molybdenum in Im3̄m, #229, ordered alloy with Pt substituting for 1 of 16 Mo atoms, charge-neutral Mo₁₅Pt cell with Pm-3m symmetry, uniaxial tensile loading along [100], all other stress components relaxed to zero by RPBE => true axial stress σt under 1% tensile strain 2.83 GPa, true axial stress σt under 2.5% tensile strain 6.72 GPa, true axial stress σt under 5% tensile strain 12.3 GPa, true axial stress σt under 7.5% tensile strain 16.4 GPa, true axial stress σt under 10% tensile strain 18.8 GPa, true axial stress σt under 11.2% tensile strain 19.1 GPa
ruthenium in P6₃/mmc, #194, ordered alloy with Os substituting for 1 of 16 Ru atoms, P6̄m2 Ru₁₅Os cell, zero net charge, [0001] tensile loading, transverse and shear stresses relaxed by DFT-PBEsol => true axial stress σt under 10.6% tensile strain 47.0 GPa, true axial stress σt under 11.2% tensile strain 46.3 GPa, true axial stress σt under 12.5% tensile strain 46.7 GPa, true axial stress σt under 15% tensile strain 44.8 GPa